Computed values

| compound | space group | system | method | remark | result | expt. |
|---|---|---|---|---|---|---|
| Hf₂Co₂In | P4/mbm, No. 127 | (100) facet, 7.1 Å thick film | DFT-HSE06 | - | work function φ 3.64 eV | - |
| Pt2Al3 | P-3m1 | In substituting for Pt, 8.33% In | DFT-r2SCAN | - | a-axis lattice constant 4.258 Å; c 5.196 Å; average distance from the dopant site to its 11 nearest neighbors 2.853 Å; relative change in mean atomic volume 2.389 % | - |
| Sc₄FeCu₃ | Pmmm, No. 47 | - | DFT-PBEsol | - | D(E) averaged from about 0.4 eV below to about 0.4 eV above EF 0.781 states/eV per atom | - |
| Mg₄IrPdIn₂ | P6̄m2, No. 187 | V_Mg (q = 0) (next to 3 In, 1 Ir, 4 Mg and 3 Pd), 32-atom host supercell, chemical potentials taken from the elemental phases | DFT-PBEsol | - | E_f 0.77 eV | - |
| Rh₂Pt | Pnma, No. 62 | (100) facet, 8.1 Å thick film | HSE12s | - | computed energy gap 0.00 eV | - |
| LaOH | F-43m | (110) surface, 11.9 Å film | DFT (LDA) | - | computed smallest valence-to-conduction band gap at the same k-point 3.067 eV | - |
| La2Pd4AuSb3 | C222 | Cd substituting for Sb (4-fold site), 1 in 9 | r²SCAN+SOC | - | D(E) averaged from about 0.4 eV below to about 0.4 eV above EF 0.479 states/eV per atom | - |
| Ca₂MgPt₂ | Immm, No. 71 | (100) facet, 8.6 Å thick film | DFT-HSE06 | - | computed energy gap 0.00 eV | - |
| Ca₂SnO₄ | Pbam, No. 55 | Zr_Ca, 1 in every 8 substituted | optB86b-vdW+U | - | computed widest DOS gap near the Fermi level EF 1.629 eV; computed highest occupied to lowest unoccupied eigenvalue gap 0.680 eV | undoped Ca2SnO4 (Pbam): band gap = 5.05 eV |
| TaNbZn₆ | Pmm2, No. 25 | - | DFT-r2SCAN | - | density ρ 8.943 g/cc; average nearest-neighbor distance 2.702 Å; average nearest-neighbor distance around Ta (CN = 12) 2.841 Å; average nearest-neighbor distance around Nb (CN = 12) 2.843 Å | - |
| MnAu6Ag2 | C2/m | - | PET-OMat-S (machine-learned potential) | - | lowest optical phonon frequency at Γ (imaginary shown as negative) 44.50 cm-1 | - |
| Zr₈C₄O₃ | C2/m, No. 12 | Hᵢ (q = 0), 30-atom host supercell, chemical potentials taken from the elemental phases | DFT-r2SCAN | - | E_f -0.50 eV | - |
| Li4Sr3Ge2N6 | C2/m | neutral Ge vacancy, 45-atom cell | DFT (LDA) | doubtful: the moment doesn't fit the electron count, so bands are partly filled on this k-mesh | computed widest DOS gap near the Fermi level EF 1.572 eV; computed highest occupied to lowest unoccupied eigenvalue gap 0.000 eV | - |
| Ca₃PdIn₃Ge₂ | P6̄2m, No. 189 | (101̄0) facet, 6.3 Å thick film | DFT-r2SCAN | - | computed energy gap 0.00 eV | - |
| rhombohedral PbZrO₃ | R3c, No. 161 | - | MACE-MPA-0 (machine-learned potential) | - | elastic constant C44 31.95 GPa; Poisson's ratio (Voigt–Reuss–Hill average) 0.266; longitudinal sound velocity vl (polycrystalline) 4.231 km s⁻¹; transverse sound velocity vt of the polycrystalline aggregate 2.390 km s⁻¹; Debye temperature from elastic constants 320.4 K | - |
| Mg₁₅Si | P6̄m2, No. 187 | V_Mg (q = 0) (site 4 of 5), cell size N_atoms = 48 | DFT-HSE06 | - | D(E) averaged from about 0.4 eV below to about 0.4 eV above EF 0.345 states/eV per atom | - |